DFT results

TiVC₂ (space group R3m, No. 160)
functional: DFT-PBEsol
bulk modulus: 284 GPa